Formula	Symmetry	System	Method	Remark	Result	experiment
γ-indium monoselenide	R3m	ultrathin sheet, thickness of 3 layers	HSE06@PBE	-	calculated direct band gap 1.370 eV	bulk InSe (rhombohedral, R3m): smallest direct gap = 1.35 eV
SnGe2Si3P6	-	ultrathin sheet	DFT (PBEsol)	-	mixing enthalpy ΔH_mix with respect to GeSiP2 and SnSiP2 in the same 2D structure 7.263 meV atom⁻¹	-
MoSi3C4	P3m1	-	MACE-MPA-0 (machine-learned potential)	-	atomic volume 11 Å3/atom	-
Si6GeCSn4	C2	-	vdW-DF-cx	doubtful: it includes the strain energy of another functional's geometry	excess enthalpy over a mechanical mixture of Imm2 Si3GeSn2 and Imm2 Si3CSn2 -28.45 meV atom⁻¹	-